Computed values

| Compound | System | Functional | Remark | ¹⁷O quadrupole coupling C_Q (eQV_zz/h) [MHz] | Quadrupolar asymmetry |
|---|---|---|---|---|---|
| low-density non-crystalline InGaZnO4 (mass density 5.24 g/cm³) | O atom (bonded to 1 In and 2 Ga at 1.84 to 2.11 Å) (the higher in coupling of 2 such), quenched structure 1, no defects | r2SCAN meta-GGA | such values missed their lab check; a learned potential made the glass | 5.10 | 0.66 |